Calculations on trigonal ordered CdS₀.₂₅Se₀.₅Te₀.₂₅ (P3m1) with r2SCAN yield a volume of 30 Å³/atom.
Calculations on trigonal ordered W₀.₅Mo₀.₅SSe (P3m1) (under uniaxial strain of -2% in the [112̄0] direction) with GFN1-xTB (tight binding) yield an energy relative to the unstrained cell of 3.846 meV/atom and a uniaxial stress, positive in tension of -3.462 GPa.